Calculated properties

compound	system	theory	remark	result
step c-[CH(O)CH<sub>2</sub>CH<sub>2</sub>CHCHCH<sub>2</sub>CH<sub>2</sub>CH](ad) → cod(ad) + O(ad) on the (111) facet of Rh	cod: 1,5-cyclooctadiene	RPBE//rev-vdW-DF2	not checked against measurements	reaction energy with each species adsorbed separately -0.54 eV
Mo(110) with 3.6×10¹⁴ Cl/cm² on its terrace	etch step *MoCl + *Cl → MoCl2(g) (the Mo is an adatom, and takes Cl from the terrace), surface unit cell of 1.12 nm²	RPBE//r2SCAN+rVV10	not checked against measurements	energy change of the surface reaction up to the adsorbed products, without desorption 0.00 eV; reaction energy to the adsorbed product in its most stable configuration found -0.31 eV